Calculated properties

1. HfO7Si2V (C2): r2SCAN meta-GGA largest spin moment on one atom 2.404 μB
2. AlSb (F-43m), Pb substituting for Al, 1 in 27: PET-OMat-S (machine-learned potential) substitution energy 1.01 eV
3. Mo7Ti (P4/mmm), Nb_Mo center (site 2 of 4), site fraction 1/28: r2SCAN meta-GGA density of states within about 0.4 eV of the Fermi level 0.541 states/eV per atom
4. Ga3BN2As2 (Cm), neutral As interstitial, 32-atom cell, from the pure elements: vdW-DF-cx (remark: doubtful: it includes the strain energy of another functional's geometry) formation energy 3.58 eV
5. In5GaSb6 (C2), (100) surface, 6.8 Å film: HISS+SOC ionization potential 5.05 eV
6. S4Se2Sn2Zr (C2/m): r2SCAN+D3(BJ) calculated smallest direct gap 1.206 eV
7. MnP-type PtSi, Sn_Pt center, site fraction 1/16: r2SCAN meta-GGA substitution energy 4.31 eV
8. GaInO4Zn (R3m), neutral Ag_i center, 28-site supercell, all Δμ = 0 relative to the elemental phases: MACE-MPA-0+D3(BJ) (machine-learned potential) formation energy 4.26 eV
9. Al2CaO4 (P21/m), Zr_Al center (site 2 of 2), site fraction 1/8: r2SCAN meta-GGA substitution energy 3.18 eV
10. CsO3(0 0 1) (P21/c), d_slab = 3.9 Å: HSE06 hybrid DFT (remark: doubtful: the cells may differ in a second way, such as a distortion that only some of them made, so their differences needn't come from the stated change) calculated smallest direct gap 0.524 eV
11. AgO2Pt(0 1 0) (C2/m), d_slab = 7.7 Å: HSE06 hybrid DFT calculated band gap 0.00 eV
12. Mo4NbTi(1 0 0) (Cmmm), d_slab = 8.9 Å: PET-OMat-S (machine-learned potential) surface energy 2.51 J/m²
13. ordered In0.2Ga0.4Al0.4P (I-4m2), neutral V_P center (next to 2 Al and 2 Ga), 30-site supercell, all Δμ = 0 relative to the elemental phases: HSE06 hybrid DFT (remark: doubtful: it includes the strain energy of another functional's geometry) formation energy 4.32 eV
14. CSi8Sn(0 1 0) (Cm), d_slab = 5.6 Å: DFT (PBEsol) surface energy 1.20 J/m²
15. GaS (R-3m), Mo_Ga center, site fraction 1/14: HSE06+D3(BJ) calculated gap between filled and empty levels 1.178 eV, net spin moment of the cell 1 μB, largest spin moment on one atom 0.816 μB
16. MoO8ReV (P3m1): PBEsol+SOC density of states within about 0.4 eV of the Fermi level 0.297 states/eV per atom, largest spin moment on one atom 1.482 μB, largest orbital moment on one atom, in size 0.059 μB
17. CaHg, film with its surfaces parallel to the (110) planes, approximately 10 Å thick, with Cd on the outermost Hg sites: r2SCAN meta-GGA work function 3.30 eV
18. W2B (I4/mcm), Ir substituting for W, 1 in 16: OFR2 (remark: doubtful: it includes the strain energy of another functional's geometry) substitution energy 0.30 eV
19. ullmannite-type IrSbSe, Ru_Ir center, site fraction 1/8: DFT (PBEsol) substitution energy 0.88 eV
20. Li3NbO4 (I-43m): r2SCAN meta-GGA calculated widest gap near the Fermi level 4.477 eV, calculated gap between filled and empty levels 4.477 eV
21. Al16P10SiAs5 (P1), middle pair: vdW-DF2 (remark: doubtful: it includes the strain energy of another functional's geometry) interaction energy of the pair (negative for attraction) -0.116 eV
22. ordered ZrIn0.5Al0.5 (I4/mmm): PET-OMat-S (machine-learned potential) formation energy -0.36 eV per atom
23. CrF6Na (Fm-3m): r2SCAN+rVV10 net magnetic moment 0.12 μB per atom
24. BaBrHO(0 1 0) (Pnma), d_slab = 10.8 Å: HSEsol+SOC calculated smallest direct gap 5.249 eV